DFT results

r2SCAN molecular dynamics gives one impact of a neutral 15 eV Ar atom on amorphous Si<sub>3</sub>N<sub>4</sub> bearing fluorine and NH in a rearranged geometry (incidence angle 0° from the normal, aiming point displaced 0.1 Å from the centre of the widest gap between the outermost atoms, closest approach of the incident line 0.24 Å to H 1.7 Å down and 0.37 Å to N 2.5 Å down from the top, substrate temperature 0 K) (remark: one trajectory, not a mean; a learned potential made the glass) a max. Ar depth relative to the highest host atom (positive below, negative above) of 1.93 Å, a r<sub>min</sub>(projectile–F) over the trajectory of 2.28 Å, a r<sub>min</sub>(projectile–H) over the trajectory of 1.63 Å, a r<sub>min</sub>(projectile–N) over the trajectory of 1.96 Å and a r<sub>min</sub>(projectile–Si) over the trajectory of 2.42 Å.
r2SCAN molecular dynamics predicts that one impact of a neutral 50 eV Ar atom on Mo(110), with half a layer of O in threefold hollows (2×1) (incident along the normal, on a line that passes 0.97 Å from Mo 0.1 Å below the top and 1.70 Å from Mo at the top, slab at 0 K) (remark: one trajectory, not a mean) has a max. Ar depth relative to the highest host atom (positive below, negative above) of -0.36 Å, a r<sub>min</sub>(projectile–Mo) over the trajectory of 1.48 Å, a r<sub>min</sub>(projectile–O) over the trajectory of 2.35 Å, a largest kinetic energy acquired by a recoiling Mo atom of the target of 14.72 eV and a largest kinetic energy acquired by a recoiling O atom of the target of 2.66 eV.
r2SCAN molecular dynamics predicts that one impact of a neutral 25 eV Ar atom on a-HfO<sub>2</sub> with 6.7 OH nm⁻² (impacting along the normal, with in-plane distances of 1.81 Å from H (0.8 Å below the surface top) and 1.95 Å from O (1.2 Å below the surface top), at 0 K) (remark: one trajectory, not a mean; a learned potential made the glass) has a max. Ar depth relative to the highest host atom (positive below, negative above) of 3.13 Å, a r<sub>min</sub>(projectile–H) over the trajectory of 2.03 Å, a r<sub>min</sub>(projectile–Hf) over the trajectory of 1.87 Å and a r<sub>min</sub>(projectile–O) over the trajectory of 1.82 Å.
r2SCAN molecular dynamics gives one impact of a neutral 50 eV Ar atom on silanol-bearing α-cristobalite SiO<sub>2</sub>(101) (4.9 single SiOH/nm²) (normal incidence, impact parameter 0.60 Å to H (0.1 Å above the top) and 1.31 Å to O (0.3 Å below the top), slab at 0 K) (remark: the slab is thin for this impact; one trajectory, not a mean) a max. Ar depth relative to the highest host atom (positive below, negative above) of 4.97 Å.